Computed values

(010)-oriented Cs2SiAs2 surface (Ibam, no. 72)
functional: r²SCAN+rVV10
remark: about 0.5 eV less on a face of like energy
ionization energy (IE) calculated with a semilocal XC functional: 2.12 eV
electron affinity E_ea calculated with a semilocal XC functional: 0.74 eV

MnBi3Ge2O11 (Pnnn, no. 48)
functional: r2SCAN meta-GGA
E_f: -1.58 eV atom⁻¹

Be4Ca3P4F2 (I4/mmm, no. 139), carriers: holes
functional: HSE06 hybrid DFT
smallest eigenvalue of the HSE06 hole effective mass tensor: 0.37 mₑ
assured hole DOS mass m_dh calculated with the HSE06 hybrid functional: 2.23 mₑ
valence band complexity factor N_v*K* from HSE06: 9.6
assured N_v*K* for holes (HSE06): 8.0
smallest HSE06 direct gap between the top two valence bands near the band edge: 0.00 eV

Hf2Cd3In2Sn (Pmmm)
functional: r2SCAN meta-GGA
K_0: 89 GPa

NaLi2BO3 (Pmmn)
functional: r2SCAN meta-GGA
magnetization M: 0.00 μB per atom

ZrRe4Ge2 (P42/mnm)
functional: r2SCAN meta-GGA
volume: 16.1 A^3/atom

TiAl20NiBaNa2O35 (P-1, no. 2)
functional: r2SCAN meta-GGA
maximum local magnetic moment: 1.63 μ_B
net magnetization: 0.00 T
energy change from FM to the most stable non-FM ordering: -2 meV per magnetic atom

Cu4TiTe4 (I-42m)
functional: r²SCANh
calculated smallest direct gap: 1.84 eV
calculated band-gap energy (incl. SOC): 1.49 eV
D_calc: 6.29 g/cc

Hf2Au3LiO6 (C2/m, no. 12)
functional: r2SCAN meta-GGA
magnetization M: 0.00 μB per atom

Mg4Se3S (P-6m2, no. 187)
functional: the study of doping limits (r²SCAN+rVV10, against HSE06's band edges)
p-type doping limit relative to the valence band maximum: -0.28 eV
n-type pinning energy below the CBM: 0.58 eV

AlZnRh (I4mm, no. 107)
functional: GGA-PBEsol
D_calc: 7.98 g/cc
decomposition energy (negative if stable): 156 meV/atom
DOS at E_F: 0.73 per eV per atom

NaCr4Ru(CO)20(C2HNF2)3(CN)F2 (P1, no. 1)
functional: r²SCAN+rVV10
magnetization M: 0.00 μB per atom

CuMgO4H4 (C2/c, no. 15)
functional: r²SCAN+U+rVV10
magnetization M: 0.00 μB per atom

(001)-oriented CdMgSrP2 surface (Cm, no. 8)
functional: GGA-PBEsol
surface energy σ: 0.68 J/m2

(111)-oriented PtReHf2 surface (Fm-3m, no. 225)
functional: r2SCAN meta-GGA
electron work function: 3.84 eV

Pt7Ni2 (I4/mmm, no. 139)
functional: r2SCAN meta-GGA
D_calc: 19.05 g/cc
decomposition energy (negative if stable): 9 meV/atom
cohesive energy E_c: 5.54 eV atom⁻¹
DOS at E_F: 0.82 per eV per atom

GeSi11C12 (P31m)
functional: r²SCAN+rVV10
K_0: 227 GPa

TlSbO3 (R3m, no. 160)
functional: HSE06 hybrid DFT
calculated smallest direct gap: 2.17 eV

BaBe3O4 (P6322)
functional: r2SCAN meta-GGA
magnetization M: 0.00 μB per atom

ZnMo2O4 (C2/c), (100) surface, against: water
functional: r²SCAN+U
ionization energy (IE) calculated with a semilocal XC functional: 4.66 eV
electron affinity E_ea calculated with a semilocal XC functional: 2.80 eV

GaRhZr6 (F4132, no. 210)
functional: OFR2
volume: 20.1 A^3/atom

GaCu6O8 (Immm, no. 71)
functional: r²SCAN+U+rVV10
K_0: 156 GPa

Al2InBO6 (Pnma, no. 62)
functional: r2SCAN meta-GGA
magnetization M: 0.00 μB per atom

Ni7Nb16VO48 (C2)
functional: r²SCAN+U
K_0: 165 GPa